ωB97M-V/C-PCM//B3LYP-D4 with no outer waters and a literature proton hydration energy run on aqueous half-reaction [TiOCl(H2O)4]⁺ + e⁻ ⇌ [TiCl(OH)2(H2O)3] (remark: the same calculation in ωB97M-V/SMD missed its lab check) finished: standard electrode potential relative to the standard hydrogen electrode (SHE) = 0.23 V